First-principles data

We ran DFT-HSE06 on Pb2TeI2 (#166) and found that its calculated VBM–CBM gap is 2.00 eV.
When (NO)(AsF6) (I213) is calculated with r²SCAN+rVV10, the K0 is 28 GPa.
When HfNiGe (#216) is calculated with DFT-HSE06, the calculated direct band gap is 1.69 eV.
When TlIn2Se4 (#227) is calculated with DFT-r2SCAN, the K0 is 49 GPa.
We ran DFT-r2SCAN on Cs8KYZr3Sb8 (C2) and found that its total magnetic moment per atom is 0.00 Bohr magnetons per atom.
When Mn2PdO6 (#162) is calculated with r²SCAN+U, the K0 is 224 GPa.
We ran DFT-r2SCAN on Ba4Pd6Sb17 (#217) and found that its volume per atom is 31.1 Å^3/atom.
When Ba3CaMg5Bi6 (#8) is calculated with DFT-r2SCAN, the K0 is 33 GPa.
When ordered HgAs1.5P0.5 (#4) is calculated with DFT-r2SCAN, the formation energy is 0.03 eV/atom.
When Ta5Nb2(21-31) surface (#191) is calculated with DFT-r2SCAN, the γ_surf is 2.44 J/m2.
When ordered Ga0.75Al0.25Te0.25Se0.75 (#156) is calculated with r²SCAN+D4, the volume per atom is 26.2 Å^3/atom.
When Sc2Tc3Ru (P63/mmc) is calculated with linear response in r²SCAN, the λ is 1.13.
When ordered Ga0.5Al0.5F2 (#9) is calculated with an optimally tuned hybrid with spin-orbit coupling, the calculated VBM–CBM gap is 5.17 eV.
When In2AsTe (#166) is calculated with r²SCAN+rVV10, the K0 is 64 GPa.
When BiRh2AsTe2 (#4) is calculated with r²SCAN+rVV10, the volume per atom is 21.6 Å^3/atom.
When Pr23Os7Cd4 (#186) is calculated with DFT-r2SCAN (remark: 4f moments left out), the total magnetic moment per atom is 0.02 Bohr magnetons per atom.